Simulation summary

[r2SCAN meta-GGA] Co4NiSi10 (#12), neutral nickel interstitial (Ni_i), 45 atoms per supercell, pure elements as reference (remark: doubtful: it includes the strain energy of another functional's geometry): formation enthalpy = 0.05 eV
[PET-OMat-S (machine-learned potential)] GeSb2Se2Te2 (#160), neutral antimony vacancy (V_Sb) (next to 6 Se), 28 atoms per supercell, pure elements as reference (remark: doubtful: it includes the strain energy of another functional's geometry): formation enthalpy = 0.85 eV
[SevenNet-0 (machine-learned potential)] TaNb2BiO10 (#38), neutral tantalum on the niobium site (Ta_Nb) (site 2 of 2), 28 atoms per supercell, pure elements as reference: formation enthalpy = -1.06 eV
[DFT-LDA] ScInAlN3 (#156), neutral aluminum vacancy (V_Al), 24 atoms per supercell, pure elements as reference: formation enthalpy = 7.80 eV
[PET-MAD-S 1.6 (machine-learned potential)] fluorite-type CoSi2, neutral cobalt interstitial (Co_i), Si-rich environment, 24 atoms per supercell: formation enthalpy = 0.71 eV
[optB88-vdW] alpha-Sb2Te3, neutral tellurium interstitial (Te_i), Sb-rich environment, 35 atoms per supercell (remark: doubtful: it includes the strain energy of another functional's geometry): formation enthalpy = 3.03 eV
[vdW-DF2] NbW2 (I4/mmm), neutral W-on-Nb antisite, 27-atom cell, W-rich (remark: doubtful: it includes the strain energy of another functional's geometry): formation enthalpy = -0.14 eV
[MACE-MPA-0 (machine-learned potential)] GaAlO3 (#155), neutral gallium vacancy (V_Ga), 40 atoms per supercell, pure elements as reference: formation enthalpy = 8.88 eV
[DFT (PBE)] AlBN2 (#160), neutral boron vacancy (V_B), 28 atoms per supercell, pure elements as reference: formation enthalpy = 5.71 eV
[DFT (PBE)] Ta5NbN6 (#174), neutral nitrogen vacancy (V_N), 36 atoms per supercell, pure elements as reference (remark: doubtful: it includes the strain energy of another functional's geometry): formation enthalpy = 3.45 eV
[MACE-MPA-0+D3(BJ) (machine-learned potential)] La2PbSnO6 (#148), neutral lanthanum vacancy (V_La), 30 atoms per supercell, pure elements as reference: formation enthalpy = 8.75 eV
[SevenNet-0+D3(BJ) (machine-learned potential)] SiO2 (#182), neutral oxygen vacancy (V_O) (site 1 of 2), O-rich environment, 36 atoms per supercell (remark: doubtful: the cell's symmetry or starting geometry may have kept it from a lower structure): formation enthalpy = 5.20 eV
[DFT (PBE)] TiMoAlC (P-6m2), neutral Al-on-Mo antisite, 32-atom cell, from the pure elements (remark: doubtful: it includes the strain energy of another functional's geometry): formation enthalpy = 1.13 eV
[SevenNet-0 (machine-learned potential)] Zn3S2Se (P3m1), neutral S vacancy (site 2 of 4), 36-atom cell, from the pure elements: formation enthalpy = 3.97 eV
[MACE-MPA-0 (machine-learned potential)] Au2Pb (#141), neutral lead on the gold site (Pb_Au), in-plane strain: -0.8% biaxial, plane: (001), cell size: 24 atoms, μ_Pb at the Pb-rich limit: formation enthalpy = 0.24 eV
[r2SCAN meta-GGA] AlB2-type ZrB2, neutral nitrogen interstitial defect (N_i), B-rich environment, 24 atoms per supercell: formation enthalpy = 3.55 eV
[DFT-LDA] ordered Ta0.5Nb0.5Te2 (#187), neutral tellurium vacancy (V_Te) (next to 3 Nb), 24 atoms per supercell, pure elements as reference (remark: doubtful: it includes the strain energy of another functional's geometry): formation enthalpy = 2.16 eV
[PET-OMat-S (machine-learned potential)] WMoSe2Te2 (P-6m2), neutral W vacancy, 24-atom cell, from the pure elements (remark: doubtful: it includes the strain energy of another functional's geometry): formation enthalpy = 3.97 eV
[DFT (PBEsol)] Sn4Ge3Si5 (#8), neutral silicon vacancy (V_Si) (site 1 of 5), 36 atoms per supercell, pure elements as reference: formation enthalpy = 1.25 eV
[DFT (PBE)] LiCl (#71), neutral chlorine interstitial (Cl_i), in-plane strain: +1.5% biaxial, plane: (110), cell size: 54 atoms, μ_Cl at the Cl-rich limit (remark: doubtful: it includes the strain energy of another functional's geometry): formation enthalpy = 2.78 eV
[r2SCAN meta-GGA] NaSnSb (#186), neutral copper interstitial defect (Cu_i), 24 atoms per supercell, pure elements as reference (remark: doubtful): formation enthalpy = 1.07 eV
[DFT (PBEsol)] ordered Sc0.625Al0.375N (#187), neutral nitrogen vacancy (V_N) (site 2 of 5), 48 atoms per supercell, pure elements as reference: formation enthalpy = 4.01 eV
[PET-MAD-S 1.6 (machine-learned potential)] SrS2 (#140), neutral sulfur vacancy (V_S), S-rich environment, 24 atoms per supercell: formation enthalpy = 1.37 eV
[DFT (PBE)] TiN, neutral nitrogen vacancy (V_N), Ti-rich environment, 32 atoms per supercell (remark: doubtful: it includes the strain energy of another functional's geometry): formation enthalpy = -0.93 eV
[r2SCAN+rVV10] MgSnN2 (#156), neutral magnesium vacancy (V_Mg), -2% biaxial (0001) strain, 36-atom supercell, elemental reference states (remark: doubtful: it includes the strain energy of another functional's geometry): formation enthalpy = 6.64 eV
[DFT (PBE)] TaWN2 (Imm2), neutral Ta-on-W antisite, 32-atom cell, from the pure elements: formation enthalpy = -2.10 eV
[PET-OMat-S (machine-learned potential)] Mg3Zn3S5Se (#156), neutral sulfur vacancy (V_S) (site 3 of 5), 36 atoms per supercell, pure elements as reference: formation enthalpy = 4.20 eV
[MACE-MPA-0 (machine-learned potential)] Sc2PbSnO6 (#146), neutral scandium vacancy (V_Sc) (site 1 of 2), 30 atoms per supercell, pure elements as reference: formation enthalpy = 9.15 eV
[optB88-vdW] LiSr3SbO6 (#167), neutral lithium on the strontium site (Li_Sr), 44 atoms per supercell, pure elements as reference (remark: doubtful: it includes the strain energy of another functional's geometry): formation enthalpy = 4.85 eV
[revPBE] Al3GaN4 (Pm-3m), neutral H interstitial, 32-atom cell, from the pure elements (remark: doubtful: it includes the strain energy of another functional's geometry): formation enthalpy = 4.54 eV
[DFT-LDA] WMoS2Se2 (#156), neutral molybdenum vacancy (V_Mo) (next to 3 S and 3 Se), 36 atoms per supercell, pure elements as reference (remark: doubtful: it includes the strain energy of another functional's geometry): formation enthalpy = 5.94 eV
[MACE-MPA-0 (machine-learned potential)] ordered Zr0.5Ti0.5Si2 (#22), neutral silicon vacancy (V_Si) (next to 9 Si, 3 Ti and 2 Zr), 36 atoms per supercell, pure elements as reference (remark: doubtful): formation enthalpy = 1.59 eV